First-principles data

Formula, Symmetry, System, Theory, Remark, Result, measured
LiY7Ni7CrF40, P1, -, r²SCAN+U, the magnetic order is undecided, maximum on-site magnetic moment 1.76 μ_B; net magnetization 0.00 T; energy of the lowest non-ferromagnetic order relative to the ferromagnetic state -6 meV per magnetic atom, -
NaHf₃N₄, P6₃/mmc, -, r²SCAN, -, volume 12.3 Å3/atom, -
Cr₅O₁₂, Pbcn, -, r²SCAN+U, -, magnetization M 0.00 Bohr magnetons per atom, -
Ru₂TiAl, Pmma, -, r²SCAN, -, bulk modulus 225 GPa, -
Na₃As, P6/mmm, -, r²SCAN+rVV10, -, theoretical density 1.84 g/cc; cohesive energy per atom 2.07 eV per atom, Na3As (P63/mmc): density 2.37 g/cm³ (X-ray density)
ordered ZnSe₀.₅S₀.₅, P4̄m2, -, r²SCAN+rVV10, -, theoretical density 4.82 g/cc; formation energy with respect to competing phases 10 meV per atom; cohesive energy per atom 3.18 eV per atom, -
InSi23, Pm-3n, (100) surface, r²SCAN, -, surface energy σ 1.12 J/m², -
Sr3GdB3N6, R-3m, -, r²SCAN, the magnetic order is undecided, magnetization M 0.54 Bohr magnetons per atom, -
Ti₆TaV₇S₂₆, P3̄, -, r²SCAN, -, volume 19.0 Å3/atom, -
Sm₄Re₃Al₅, C222₁, -, GGA-PBEsol, -, volume 19.5 Å3/atom, -
Cs8BiTa7Si8S40, P1, -, HSEsol, -, calculated band gap 0.88 eV, -
perovskite YTiO₃, Pnma, -, r²SCAN+U, -, formation energy -3.60 eV per atom, -